Simulation summary

At the r2SCAN level, the silver hafnium sulfide Ag2HfS3 [#64] shows a formation enthalpy of -0.96 eV atom⁻¹. At the r2SCAN level, MgZr2Cu2 [P4/mbm] shows a formation enthalpy of -0.14 eV atom⁻¹. According to r2SCAN, V4CN [#14] has a formation enthalpy of -0.84 eV atom⁻¹. According to r²SCAN+U, Ba2YNpO6 [C2/m] has a formation enthalpy of -3.48 eV atom⁻¹. At the r2SCAN level, the Co-Ru-Ir compound CoRuIr [#63] shows a formation enthalpy of 0.05 eV atom⁻¹. According to r2SCAN, the Zr-Ti-Zn compound Zr3TiZn2 [#65] has a formation enthalpy of -0.19 eV atom⁻¹. At the r²SCAN+U level, the barium lanthanum chromium oxide Ba2LaCrO6 [#12] shows a formation enthalpy of -2.83 eV atom⁻¹. According to r²SCAN+U, orthorhombic FeGaO3 [#33] has a formation enthalpy of -1.93 eV atom⁻¹. At the r2SCAN level, the Sr-Mg-Pd-Al compound Sr2MgPd4Al3 [#115] shows a formation enthalpy of -0.73 eV atom⁻¹. According to r²SCAN+U, Li2Cu3(SeO3)2(SeO4)2 [#15] has a formation enthalpy of -1.10 eV atom⁻¹. At the r²SCAN+rVV10 level, the potassium silver plutonium chloride K2AgPuCl8 [#10] shows a formation enthalpy of -1.76 eV atom⁻¹. At the r2SCAN level, the yttrium cobalt ruthenium silicide YCoRuSi2 [#119] shows a formation enthalpy of -0.86 eV atom⁻¹. According to r2SCAN, La3WO6Cl3 [#176] has a formation enthalpy of -3.22 eV atom⁻¹. At the r2SCAN level, the La-Ni-Ga compound La2NiGa7 [#99] shows a formation enthalpy of -0.64 eV atom⁻¹. According to r2SCAN, V2FeCo [P4/mmm] has a formation enthalpy of -0.07 eV atom⁻¹. At the r2SCAN level, the barium rhodium palladium antimonide Ba2Rh3PdSb4 [#115] shows a formation enthalpy of -0.80 eV atom⁻¹. At the r2SCAN level, the Cu-Ga-Al compound Cu2GaAl [#59] shows a formation enthalpy of -0.11 eV atom⁻¹. According to r2SCAN, Sr8AuGa2 [Cm] has a formation enthalpy of -0.26 eV atom⁻¹. At the r²SCAN+rVV10 level, KBa2AsO [#123] shows a formation enthalpy of -1.70 eV atom⁻¹. According to r²SCAN+rVV10, the gallium aluminum bromide Ga3AlBr6 [#36] has a formation enthalpy of -0.79 eV atom⁻¹. According to r2SCAN, the iron gallium boride Fe6GaB2 [#71] has a formation enthalpy of -0.13 eV atom⁻¹. According to r2SCAN, the La-Ga-Al compound LaGa4Al2 [#71] has a formation enthalpy of -0.38 eV atom⁻¹. According to r2SCAN, the Er-Mg compound Er5Mg24 [#217] has a formation enthalpy of -0.05 eV atom⁻¹. According to r2SCAN, the Ag-Al compound AgAl5 [#2] has a formation enthalpy of 0.02 eV atom⁻¹. According to r2SCAN, the magnesium rhodium palladium boride MgRhPd2B [#123] has a formation enthalpy of -0.51 eV atom⁻¹. At the r2SCAN level, the Sr-Ga-Sn compound Sr2Ga2Sn3 [#63] shows a formation enthalpy of -0.44 eV atom⁻¹. According to r2SCAN, the Rh-Zn compound Rh3Zn5 [#139] has a formation enthalpy of -0.41 eV atom⁻¹. At the r2SCAN level, Rh4Zn3As [P4/mmm] shows a formation enthalpy of -0.48 eV atom⁻¹. According to r2SCAN, the Ba-Ni-Pd compound Ba6NiPd [#163] has a formation enthalpy of -0.14 eV atom⁻¹. According to r²SCAN+rVV10, Cd4AsTe2I [I-42m] has a formation enthalpy of -0.43 eV atom⁻¹. At the r2SCAN level, Y6PdAs2Se3 [C2/m] shows a formation enthalpy of -1.78 eV atom⁻¹. According to r2SCAN, the Fe-Ga compound Fe13Ga3 [#38] has a formation enthalpy of -0.08 eV atom⁻¹.